We ran DFT-LDA on SrZnAsF(100) surface in P4/nmm (8.1 Å thick film) and found that its electron affinity is 2.9 eV.
When Ra2Na3AgSi2S8 in P2 is calculated with HSE12s, the reflectance at 589 nm is 14.65 %, the refractive index at 589 nm is 2.240, the extinction coefficient at 589 nm is 0.000, the refractive index at 193 nm is 2.697 and the extinction coefficient at 193 nm is 1.539.
We ran MS-PBEl on Fr4Mg2SeS3 in Cm and found that its volume is 38 Å³/atom.
When a neutral W antisite on the Ta site (W_Ta) (site 2 of 2) in Ta2W3MoN6 in Cm (supercell size: 36 atoms, reference: pure elements) is calculated with r²SCAN, the defect formation energy is 2.2 eV.